- Cd₃Hg₃Se₂Te₄ (space group C222): optB88-vdW (remark: doubtful: it includes the strain energy of another functional's geometry) energy relative to the composition-weighted average of Hg₃SeTe₂ and Cd₃SeTe₂ in their I4̄m2 forms 3.764 meV per atom